{"compound": "Al2As2In3Sb3", "space_group": "#44", "system": "ε_[001] = -1%, uniaxial", "method": "PBE", "energy relative to the unstrained cell [meV/atom]": 0.437, "uniaxial stress, positive in tension [GPa]": -0.444}
{"compound": "PbSSeSn", "space_group": "#25", "system": "+3.6% shear, axes [100] and [010]", "method": "PBEsol", "remark": "doubtful", "energy relative to the unstrained cell [meV/atom]": 1.385, "shear stress [GPa]": 0.522}
{"compound": "C6NbTa3Ti2", "space_group": "#6", "system": "+2.25% biaxial strain parallel to (001), zero out-of-plane strain", "method": "SevenNet-l3i5 (machine-learned potential)", "energy relative to the unstrained cell [meV/atom]": 22.25, "mean in-plane stress, positive in tension [GPa]": 13.80}
{"compound": "Li4Mg2SiSn", "space_group": "#35", "system": "uniaxially strained by +2% along [001], zero transverse strain", "method": "MACE-MPA-0 (machine-learned potential)", "energy relative to the unstrained cell [meV/atom]": 1.014, "uniaxial stress, positive in tension [GPa]": 0.869}
{"compound": "PbSnO3", "space_group": "I4/m", "system": "-1% biaxial strain in the (001) plane", "method": "PBEsol", "energy relative to the unstrained cell [meV/atom]": 0.834, "mean in-plane stress, positive in tension [GPa]": -0.538}
{"compound": "O7Sc2Ti2", "space_group": "#12", "system": "+1.5% isotropic strain within the (010) plane", "method": "PET-OMat-S (machine-learned potential)", "energy relative to the unstrained cell [meV/atom]": 3.918, "mean in-plane stress, positive in tension [GPa]": 3.061}
{"compound": "Cd5Te6Zn", "space_group": "#156", "system": "+0.75% isotropic strain within the (11-20) plane", "method": "PET-OMAD-S (machine-learned potential)", "energy relative to the unstrained cell [meV/atom]": 0.792, "mean in-plane stress, positive in tension [GPa]": 0.504}
{"compound": "zinc-blende CdS", "system": "-0.5% isotropic strain within the (001) plane", "method": "Stillinger-Weber (force field)", "energy relative to the unstrained cell [meV/atom]": 0.468, "mean in-plane stress, positive in tension [GPa]": -0.608}
{"compound": "Co3NiGe4", "space_group": "R3", "system": "-1.6% biaxial strain in the (0001) plane", "method": "PBEsol", "energy relative to the unstrained cell [meV/atom]": 6.348, "mean in-plane stress, positive in tension [GPa]": -5.331}
{"compound": "anti-CdCl2-type Cs2O", "space_group": "R-3m", "system": "+2.4% biaxial strain in the (0001) plane, other dimensions held", "method": "LDA", "energy relative to the unstrained cell [meV/atom]": 4.379, "mean in-plane stress, positive in tension [GPa]": 0.897}
{"compound": "AgAl", "space_group": "R-3m", "system": "+2.4% biaxial strain in the (0001) plane", "method": "PET-OMAD-S (machine-learned potential)", "energy relative to the unstrained cell [meV/atom]": 13.04, "mean in-plane stress, positive in tension [GPa]": 4.395}
{"compound": "MgFeO2", "space_group": "R-3m", "system": "+1.6% biaxial strain in the (0001) plane, other dimensions held", "method": "PET-OMat-S (machine-learned potential)", "energy relative to the unstrained cell [meV/atom]": 5.444, "mean in-plane stress, positive in tension [GPa]": 5.306}